Simulation summary

When an O atom (bonded to 4 In; 2.89 Å from the defect) at an O vacancy holding two H (charge 0; as two H on metals; the missing O was bonded to 4 In and 1 Zn; nearest metals Zn at 1.7 Å, In at 2.4 Å, In at 2.6 Å, In at 2.7 Å and In at 2.7 Å) in amorphous oxide of In and Zn in the atomic ratio 5:1 is calculated with HSE06 on r2SCAN geometries (remark: such values missed their lab check; a learned potential made the glass), the ¹⁷O QCC (C_Q) is 1.87 MHz. When hexagonal close-packed zinc metal is calculated with r2SCAN + Boltzmann transport, the a-axis phonon-limited resistivity at 373 K is 8.40 uOhm cm, the c-axis phonon-limited resistivity at 373 K is 10.7 uOhm cm and the ρph,avg at 373 K (average over directions) is 9.05 uOhm cm. When an O atom (bonded to 4 In; 3.07 Å from the defect) at interstitial H (charge -1; as a hydroxyl; nearest metals In at 2.2 Å, Zn at 2.4 Å, Zn at 2.5 Å, In at 2.5 Å and In at 2.9 Å) in amorphous InGaZnO_x (In/Ga/Zn molar ratio 5/1/6) is calculated with LAK on r2SCAN geometries (remark: such values missed their lab check; a learned potential made the glass; metals trap two of the electrons, and in HSE06 such forms are almost never as stable as charge +1; includes a lasting rearrangement of the glass), the ¹⁷O QCC (C_Q) is 2.15 MHz. We ran LAK on testibiopalladite (PdSbTe) (r2SCAN structure) and found that its G/A (ballistic) across (001) is 0.386 ×10¹⁵ S/m², its G/A (ballistic) across (110) is 0.350 ×10¹⁵ S/m² and its G/A (ballistic) across (111) is 0.357 ×10¹⁵ S/m². When the gas-phase reaction In(NMe2)3 + H2S → In(NMe2)2(SH) + HNMe2 is calculated with transition-state theory on r2SCAN-D4//ωB97M-V (remark: not checked against measurements; the reactants first form a complex; the barrier from the reactants' complex may be much higher), the log10(k′/s⁻¹), with k′ the pseudo-first-order rate constant at 100 Pa co-reactant and 200 °C is 6.7, the log10(k′/s⁻¹), with k′ the pseudo-first-order rate constant at 100 Pa co-reactant and 300 °C is 5.9 and the log10(k′/s⁻¹), with k′ the pseudo-first-order rate constant at 100 Pa co-reactant and 400 °C is 5.4. We ran RPBE//r2SCAN+rVV10 on the reaction OMe* + H* → MeOH (ligand's removal by adsorbed hydrogen; following MeOH → OMe* + H*) on W(110) surface, no adsorbates or surface termination groups (1.13 nm² cell) (remark: not checked against measurements) and found that its reaction energy ΔEr to the isolated products is 1.49 eV, its reaction energy with products still adsorbed is 1.40 eV and its E_des of the gaseous product is 0.08 eV. We ran ωB97M-V/SMD//B3LYP-D4 on the second intermediate species formed as HF splits the silicon–oxygen bond of Si(OSiH₃)(OH)₂-OSiH₃ (a cluster mimicking SiO₂) in aqueous solution (3 further explicit waters, etchant at 1 mol/L, associative path; at this point: adduct) and found that its Wiberg bond index of the Si–O bond to the leaving group is 0.39, its IAO charge on the central Si atom is 1.93 e, its net atomic charge of the leaving O from IAO population analysis is -0.85 e and its Wiberg bond index (WBI) for the new Si-F bond is 0.52. When the reaction Sc(cyclo[C(CH2)CHCHCHCH])(MeCp)2* → Sc(MeCp)2* + cyclo[C(CH2)CHCHCHCH]* on Al/Sc-terminated Al3Sc(111) is calculated with harmonic transition-state theory on RPBE//rev-vdW-DF2 (remark: the path may rise further; the path may not begin at the reactant's pose; only an estimate, as no saddle converged), the log10 kb (s⁻¹ per site, unit coverages) at 300 °C is 8.1.